{"formula": "amorphous Al2O3 with 7.2 OH groups/nm²", "case": "O atom (bonded to H and C, and to Al of the surface) of intact adsorbed iPrOH, surface coverage 0.90 nm⁻²", "xc": "r2SCAN ΔSCF on r2SCAN+rVV10 geometries", "remark": "one small patch, and a learned potential made the glass; the surface is metastable, as it has a lower form", "O 1s core-electron binding energy (CEBE) from the adsorbate-free substrate's vacuum level on a scale anchored to one measured line [eV]": 539.45, "binding energy offset of the oxygen 1s photoemission peak from the substrate's own peak [eV]": 3.42, "initial-state contribution to the substrate-referenced oxygen 1s binding-energy shift [eV]": 2.61, "O 1s XPS shift due to final-state effects, measured from the substrate's own peak [eV]": 0.81}
{"formula": "InGaZnO4 (amorphous, low density, 4.75 g/cm³)", "case": "O atom (bonded to 1 In, 1 Ga and 1 Zn; 3.62 Å from the defect) at an O vacancy holding one H (charge +1; as H on metal; the missing O was bonded to 3 In; nearest metals In at 2.2 Å, In at 2.2 Å, In at 3.0 Å, Zn at 3.2 Å and In at 3.7 Å)", "xc": "HSE06 on r2SCAN geometries", "remark": "such values missed their lab check; a learned potential made the glass", "¹⁷O quadrupole coupling constant (C_Q) [MHz]": 5.23}
{"formula": "complexation equilibrium [Co(H2O)6]²⁺ + C6H5O⁻ ⇌ [Co(C6H5O)(H2O)5]⁺ + H2O in water", "case": "ligand, in any protonation state: phenolate", "xc": "ωB97M-V/SMD//B3LYP-D4 with 12 explicit outer waters", "remark": "this method missed its lab check; the method's mean absolute error on like measurements is 1.8 log units", "log K for binding at 25 °C": 2.6, "ΔrG⦵(25 °C) [kJ/mol]": -14.7}
{"formula": "polar orthorhombic (Pca21) HfO2", "case": "biaxial strain +1% in the (111) film plane, domain-wall-free switching through Pbcm with oxygen anions penetrating the cation planes", "xc": "r2SCAN+rVV10", "remark": "this method missed its lab check; real films switch at far lower fields", "forward-switching intrinsic Ec, from the steepest gradient of the energy–polarization path [MV/cm]": 18.1, "Ec (intrinsic, max. path slope, backward) [MV/cm]": 18.0}